With r²SCAN+rVV10, we obtain for Y6GeSi2Te3 [C2/m] an interband contribution to ε2 at 0.5 eV of 9.4, an interband contribution to ε2 at 0.75 eV of 11, an interband contribution to ε2 at 1 eV of 13, an interband contribution to ε2 at 1.25 eV of 14, an interband contribution to ε2 at 1.5 eV of 14 and an interband contribution to ε2 at 2 eV of 11.
With r2SCAN, we obtain for CaYAuGa [P4mm] an interband contribution to ε2 at 0.5 eV of 67, an interband contribution to ε2 at 0.75 eV of 62, an interband contribution to ε2 at 1 eV of 46, an interband contribution to ε2 at 1.25 eV of 33, an interband contribution to ε2 at 1.5 eV of 19 and an interband contribution to ε2 at 2 eV of 13.
Calculations on LaAuSi [Immm] with r2SCAN yield an interband contribution to ε2 at 0.5 eV of 35, an interband contribution to ε2 at 0.75 eV of 36, an interband contribution to ε2 at 1 eV of 25, an interband contribution to ε2 at 1.25 eV of 26, an interband contribution to ε2 at 1.5 eV of 22 and an interband contribution to ε2 at 2 eV of 13.
Calculations on BaPd2Ge [R-3m] with r2SCAN yield an interband contribution to ε2 at 3 eV of 4.8 and an interband contribution to ε2 at 5 eV of 5.2.
With r2SCAN, we obtain for Sc2Ni4Pd2B [P4/mmm] an interband contribution to ε2 at 3 eV of 16 and an interband contribution to ε2 at 5 eV of 6.8.
With r2SCAN, we obtain for La6CoRu2Au [R3] an interband contribution to ε2 at 3 eV of 14 and an interband contribution to ε2 at 5 eV of 5.7.
With r2SCAN, we obtain for Ni8P2S [C2/m] an interband contribution to ε2 at 3 eV of 11 and an interband contribution to ε2 at 5 eV of 6.1.
With r2SCAN, we obtain for Hf2SnP [P63/mmc] an interband contribution to ε2 at 3 eV of 16 and an interband contribution to ε2 at 5 eV of 8.5.
With r²SCAN+rVV10, we obtain for La4GaPS2 [P2/m] an interband contribution to ε2 at 3 eV of 6.0 and an interband contribution to ε2 at 5 eV of 6.1.
With r2SCAN, we obtain for VMnRuGa [F-43m] an interband contribution to ε2 at 3 eV of 21 and an interband contribution to ε2 at 5 eV of 11.
With r2SCAN, we obtain for La3Pt4Ga2 [C2/m] an interband contribution to ε2 at 3 eV of 14 and an interband contribution to ε2 at 5 eV of 8.1.
Calculations on Mg4Pd2Ag [R-3m] with r2SCAN yield an interband contribution to ε2 at 0.5 eV of 81, an interband contribution to ε2 at 0.75 eV of 66, an interband contribution to ε2 at 1 eV of 38, an interband contribution to ε2 at 1.25 eV of 24, an interband contribution to ε2 at 1.5 eV of 14 and an interband contribution to ε2 at 2 eV of 7.3.